* S segregated at the Σ5 (210)[001] symmetric tilt grain boundary in fcc Rh, substitutional at a Rh site 1.2 Å from the GB plane, one solute per 0.81 nm²: r2SCAN (remark: this method missed its lab check) segregation energy from a substitutional site in bulk Rh (negative if bound) -1.73 eV